Computed values

formula & space group & system & method & remark & formation energy (E$_{F}$ = E$_{g}$/2) [eV] \\
\hline
Pa3Rh3Sb4 & I-43d & Rh vacancy, in the growth that favours it most & r²SCAN with HSE06 band edges & further charges may be stable & 0.27 \\